DFT results

As2 Cr1 La1 (R3̄m) | DFT-PBEsol | compression modulus: 88 GPa